Calculated properties

TASK gives Hf-site Zn near the a-HfO₂/a-In₃GaZn₂O₈ interface (distance to interface 2 = 1.7 Å, in a-HfO₂, O coordination number 6) (remark: one site in one model; a metastable level in HSE06; involves a charge at which the stack's own anions bond to each other; not converged with the cell's size; the same calculation in HSE06 missed its lab check) a (+2/+1) charge transition level above the a-In₃GaZn₂O₈ VBM of 0.50 eV.
TASK predicts that substitutional C on an O site with added H near the amorphous Al₂O₃/amorphous In₃GaZn₂O₈ interface (2.3 Å deep in a-In₃GaZn₂O₈, measured from interface 1) (remark: one site in one model; one charge is only metastable; includes a wider rearrangement of the stack; its depth differs with its charge; the same calculation in HSE06 missed its lab check) has a (+3/+2) charge transition level above the a-In₃GaZn₂O₈ VBM of 3.35 eV.